AgCd (R-3) by r²SCAN → calculated band gap 0.00 eV [measured: AgCd (Pm-3m): band gap = 0 eV (metallic, no gap)]
cubic LiZnGa3P4 (P-43m, #215) by r2SCANh → calculated band gap 2.22 eV
rhombohedral RbK2Ag3As2 (R-3m, #166) by DD-RSH-CAM with spin-orbit coupling → calculated band gap 1.97 eV
BeGeV2O8 (P-4) by DD-r2SCANH with spin-orbit coupling → calculated band gap 6.90 eV
trigonal Ba2PtTiSe6 (P-3m1, #164) by r2SCAN+rVV10 → calculated band gap 0.28 eV
monoclinic Cd2Mn3Te5 (Cm, #8) by r2SCAN+rVV10 → calculated band gap 0.51 eV
cubic CrZn (Pm-3m, #221) by PBE → calculated band gap 0.00 eV
antifluorite Mg2Sn (Fm-3m) by HSE06 → calculated band gap 0.21 eV [measured: band gap = 0.33 eV (C1)]
Hg2GeF6 (C2/m) by PBE0 → calculated band gap 4.53 eV
monoclinic Y2HgTe4 (Pm, #6) by HSE06 → calculated band gap 1.26 eV
hexagonal MgRhAs (P63/mmc, #194) by r²SCAN → calculated band gap 0.00 eV
claudetite II (As2O3) (P21/c) by HSE06 → calculated band gap 4.45 eV [measured: band gap = 4.0 eV (monoclinic)]
hexagonal KHgBi (P63/mmc, #194) by HSE06 → calculated band gap 0.00 eV
tetragonal LaAgOSe (P4/nmm, #129) by r2SCAN+D4 → calculated band gap 1.70 eV
AgNbMoO6 (Pnma) by r2SCAN+rVV10 → calculated band gap 1.96 eV
Cs2AuTaS4 (C2) by an optimally tuned hybrid with spin-orbit coupling → calculated band gap 3.71 eV
LaAuSi (P213) by r²SCAN → calculated band gap 0.00 eV
tetragonal ZnBe2MoN4 (I-4, #82) by r2SCANh → calculated band gap 3.22 eV
rhombohedral KOsI6 (R-3, #148) by r2SCAN+rVV10 → calculated band gap 0.18 eV
monoclinic CsBaTa2S6 (Cm, #8) by HSE06 → calculated band gap 0.35 eV
trigonal PtTh2F2 (P-3m1, #164) by r2SCAN+rVV10 → calculated band gap 0.00 eV
rhombohedral V3SiB4 (R-3m, #166) by r²SCAN → calculated band gap 0.00 eV
Rb2MgSiS4 (Fddd) by HSE06 → calculated band gap 4.50 eV
B2 HfRu by r²SCAN → calculated band gap 0.00 eV